Formula & Symmetry & Functional & Result \\
\hline
Rb$_2$CaSnO$_4$ & Pbcn & r2SCAN+rVV10 & volumetric mass density 5.20 g cm⁻³; formation energy with respect to competing phases 11 meV/atom; cohesive energy E$_c$ 4.50 eV atom⁻¹ \\
Ta14Te7Se19 & P1 & r2SCAN meta-GGA & volumetric mass density 8.83 g cm⁻³; formation energy with respect to competing phases 21 meV/atom; cohesive energy E$_c$ 5.16 eV atom⁻¹ \\
LiBa$_2$Sr$_2$BiTe$_3$ & P6$_3$/mmc & r2SCAN+rVV10 & volumetric mass density 5.20 g cm⁻³; formation energy with respect to competing phases 10 meV/atom; cohesive energy E$_c$ 3.93 eV atom⁻¹ \\
PbBi3Te6 & R-3m & r2SCAN+rVV10 & volumetric mass density 7.71 g cm⁻³; formation energy with respect to competing phases 50 meV/atom; cohesive energy E$_c$ 2.83 eV atom⁻¹; total density of states (TDOS) at E$_F$ 0.53 per eV per atom \\
MoFe$_3$B$_4$ & Pmmn & r2SCAN meta-GGA & volumetric mass density 7.29 g cm⁻³; formation energy with respect to competing phases 34 meV/atom; cohesive energy E$_c$ 5.85 eV atom⁻¹; total density of states (TDOS) at E$_F$ 0.47 per eV per atom \\
Li$_2$MgGeTe$_4$ & Pmn2$_1$ & r2SCAN meta-GGA & volumetric mass density 4.12 g cm⁻³; formation energy with respect to competing phases 12 meV/atom; cohesive energy E$_c$ 2.95 eV atom⁻¹ \\
NiV3O9 & P-1 & r2SCAN meta-GGA & volumetric mass density 3.19 g cm⁻³; formation energy with respect to competing phases 48 meV/atom; cohesive energy E$_c$ 5.58 eV atom⁻¹ \\
La2Cd2PdO7 & C2 & r2SCAN meta-GGA & volumetric mass density 7.40 g cm⁻³; formation energy with respect to competing phases 101 meV/atom; cohesive energy E$_c$ 4.87 eV atom⁻¹ \\
La$_5$Al$_3$Ti$_3$O$_{18}$ & C2/m & HSE06 hybrid DFT & volumetric mass density 5.96 g cm⁻³; formation energy with respect to competing phases 25 meV/atom \\
Y$_2$CoIn & Cmcm & r2SCAN meta-GGA & volumetric mass density 6.06 g cm⁻³; formation energy with respect to competing phases 60 meV/atom; cohesive energy E$_c$ 4.20 eV atom⁻¹; total density of states (TDOS) at E$_F$ 0.45 per eV per atom \\
LiHgBO$_3$ & P$\bar{6}$ & r2SCAN meta-GGA & volumetric mass density 6.56 g cm⁻³; formation energy with respect to competing phases 53 meV/atom; cohesive energy E$_c$ 4.58 eV atom⁻¹ \\
RbPd$_2$ & Cmcm & r2SCAN meta-GGA & volumetric mass density 6.85 g cm⁻³; formation energy with respect to competing phases -30 meV/atom; cohesive energy E$_c$ 3.01 eV atom⁻¹; total density of states (TDOS) at E$_F$ 0.43 per eV per atom \\